CaLaNi<sub>2</sub>Si<sub>4</sub> (Amm2) by r2SCAN meta-GGA => C44 71.7 GPa, C55 84.4 GPa, C66 56.7 GPa
La<sub>4</sub>BiTe<sub>7</sub> (P-4m2) by r2SCAN+rVV10 => C11 96.1 GPa, C12 56.0 GPa, C13 30.4 GPa, C33 102 GPa, C44 27.7 GPa, C66 40.1 GPa
L12 ScRh<sub>3</sub> by r2SCAN meta-GGA => C11 279 GPa, C12 168 GPa, C44 129 GPa
alpha-MnSO<sub>4</sub> by r2SCAN+U => C11 175 GPa, C12 48.6 GPa, C13 61.7 GPa, C22 98.4 GPa, C23 34.4 GPa, C33 90.5 GPa